Simulation summary

Within r2SCAN meta-GGA, Ca<sub>4</sub>RuAg in C2/c, No. 15 is found to have an absorption cross section per particle volume (C<sub>abs</sub>/V) for a small sphere immersed in water, 400 to 700 nm of 34 μm²/μm³ and an absorption cross section per particle volume (C<sub>abs</sub>/V) for a small sphere immersed in water, 700 to 1350 nm of 6.0 μm²/μm³.
Zr<sub>6</sub>N in P-31m, No. 162 was studied in r2SCAN meta-GGA, where its absorption cross section per particle volume (C<sub>abs</sub>/V) for a small sphere immersed in water, 400 to 700 nm equals 15 μm²/μm³ and its absorption cross section per particle volume (C<sub>abs</sub>/V) for a small sphere immersed in water, 700 to 1350 nm equals 4.1 μm²/μm³.
Within r2SCAN meta-GGA, Sc<sub>3</sub>Ir<sub>2</sub>Zn in Cmmm, No. 65 is found to have an absorption cross section per particle volume (C<sub>abs</sub>/V) for a small sphere immersed in water, 400 to 700 nm of 20 μm²/μm³ and an absorption cross section per particle volume (C<sub>abs</sub>/V) for a small sphere immersed in water, 700 to 1350 nm of 5.0 μm²/μm³.
Within r2SCAN+rVV10, PtBi3 in P21/m is found to have an absorption cross section per particle volume (C<sub>abs</sub>/V) for a small sphere immersed in water, 400 to 700 nm of 13 μm²/μm³ and an absorption cross section per particle volume (C<sub>abs</sub>/V) for a small sphere immersed in water, 700 to 1350 nm of 3.7 μm²/μm³.
Within r2SCAN meta-GGA, HfTa2N in P4/nmm is found to have an absorption cross section per particle volume (C<sub>abs</sub>/V) for a small sphere immersed in water, 400 to 700 nm of 20 μm²/μm³ and an absorption cross section per particle volume (C<sub>abs</sub>/V) for a small sphere immersed in water, 700 to 1350 nm of 4.2 μm²/μm³.
VWMn<sub>2</sub> in P4/mmm, No. 123 was studied in r2SCAN meta-GGA, where its absorption cross section per particle volume (C<sub>abs</sub>/V) for a small sphere immersed in water, 400 to 700 nm equals 10 μm²/μm³ and its absorption cross section per particle volume (C<sub>abs</sub>/V) for a small sphere immersed in water, 700 to 1350 nm equals 5.2 μm²/μm³.
ScTiB<sub>4</sub> in Immm, No. 71 was studied in r2SCAN meta-GGA, where its absorption cross section per particle volume (C<sub>abs</sub>/V) for a small sphere immersed in water, 400 to 700 nm equals 14 μm²/μm³ and its absorption cross section per particle volume (C<sub>abs</sub>/V) for a small sphere immersed in water, 700 to 1350 nm equals 8.7 μm²/μm³.
Within r2SCAN+rVV10, CsIrP in P4/nmm, No. 129 is found to have an absorption cross section per particle volume (C<sub>abs</sub>/V) for a small sphere immersed in water, 400 to 700 nm of 17 μm²/μm³ and an absorption cross section per particle volume (C<sub>abs</sub>/V) for a small sphere immersed in water, 700 to 1350 nm of 11 μm²/μm³.